Computed values

Compound  Symmetry  Case  Functional  Remark  Result
cubic Laves phase GdNi2  -  La on the Gd site, 1/8 substitution  DFT (r2SCAN)  -  average DOS within approximately ±0.4 eV of the Fermi level 0.583 states/eV per atom; DOS spin polarization near EF 14.99 %; M_tot per cell 49.91 μ_B; maximum local spin moment 6.886 μ_B
SrCaZn2Si2  P-3m1  neutral Sr vacancy, supercell size: 24 atoms, reference: pure elements  DFT (r2SCAN)  -  ΔEf 3.60 eV
Hf3Si2  P4/mbm  Cu on the Hf site (6-fold site), 1/18 substitution  DFT-LDA  -  average DOS within approximately ±0.4 eV of the Fermi level 0.628 states/eV per atom
Fe8S4TeSe3  I4mm  -  r2SCAN+D3(BJ)  -  atomic volume 17.4 A^3/atom
Ni2ZnSn2Pb2  Cm  -  HISS  -  atomic volume 20.4 A^3/atom
CuAuSn  F-43m  neutral Au-on-Cu antisite, supercell size: 24 atoms, reference: pure elements  mBEEF  doubtful: it includes the strain energy of another functional's geometry  ΔEf -0.17 eV
Nb8In(110)  I4/mmm  13.9 Å thick layer  r2SCAN+rVV10  -  surface energy γ 2.85 J/m²
Sc2Ge  P4/nmm  (001) surface, 7.4 Å film  vdW-DF3-opt2  -  average DOS within approximately ±0.2 eV of the Fermi level 0.487 states/eV per atom